Calculated properties

Q: What does r2SCAN+rVV10 give for wurtzite lithium iodide?
A: The one-dimensional r.m.s. amplitude of vibration of lithium atoms at 0 K is 0.103 angstrom and the one-dimensional r.m.s. amplitude of vibration of iodine atoms at 0 K is 0.054 angstrom.

Q: What does r²SCAN give for lanthanum diphosphide (LaP2) (Cc)?
A: The high-frequency dielectric constant is 13.5, the ionic permittivity is 8.89, the optical index n is 3.68, the birefringence is 0.086, the sub-gap reflectivity R is 0.328 and the αel is 13.4 Å³ per formula unit.

Q: What does r2SCAN+rVV10 give for silver manganese aluminum selenide (Ag2MnAlSe4) (I-4) (calculated at 300 K) (remark: metallic, and in good metals electrons carry most of the heat; the lattice part leaves out scattering by electrons, so may be too high)?
A: The κL,a is 0.98 W m-1 K-1, the b-axis lattice thermal conductivity is 0.98 W m-1 K-1 and the κL along c is 0.96 W m-1 K-1.

Q: What does r²SCAN give for HoPtSn intermetallic (P-62m)?
A: The centroid of the Ho-projected phonon DOS is 100 cm⁻¹, the centroid of the Pt-projected phonon DOS is 93 cm⁻¹ and the centroid of the Sn-projected phonon DOS is 137 cm⁻¹.

Q: What does r²SCAN give for strontium dysprosium sulfide (SrDy2S4) (Pnma) (calculated at 300 K)?
A: The median MFP of heat-carrying phonons is 34 nm, the median speed of heat-carrying phonons is 2.2 km/s and the median lifetime of heat-carrying phonons is 11 ps.

Q: What does r2SCAN+SOC give for holes in Ru2NbAl (Fm-3m) (remark: The undoped crystal's own electrons and holes change the coefficient by 10 μV/K or more up to 10²⁰ per cm³ at 300 K, up to 10²⁰ at 600 K and up to 10²⁰ at 900 K, and the second set's often at heavier doping and lower temperature too. Those values hang on the overlap, and on giving electrons and holes the same relaxation time. HSE06 gives these bands a gap of 0.19 eV)?
A: The Seebeck coefficient S at T = 600 K and doping concentration 1e+18 cm⁻³ is 8 μV K⁻¹, the Seebeck coefficient S at T = 600 K and doping concentration 1e+19 cm⁻³ is 11 μV K⁻¹, the Seebeck coefficient S at T = 600 K and doping concentration 1e+20 cm⁻³ is 40 μV K⁻¹ and the Seebeck coefficient S at T = 600 K and doping concentration 1e+21 cm⁻³ is 73 μV K⁻¹.

Task: estimate the r2SCAN+rVV10 result for lanthanum copper antimonide (LaCuSb2) (P4/nmm).
Answer: one-dimensional r.m.s. amplitude of vibration of lanthanum atoms at 298 K 0.085 angstrom, one-dimensional r.m.s. amplitude of vibration of copper atoms at 298 K 0.141 angstrom and one-dimensional r.m.s. amplitude of vibration of antimony atoms at 298 K 0.100 angstrom

Q: What does HSE06+SOC give for electrons in BaGa(BO3)F2 (P6_3/m)?
A: The max. power factor/τ (T = 300 K) is 2.9 ×10¹⁰ W/(m K² s), the max. power factor/τ (T = 600 K) is 7.9 ×10¹⁰ W/(m K² s) and the max. power factor/τ (T = 900 K) is 15 ×10¹⁰ W/(m K² s).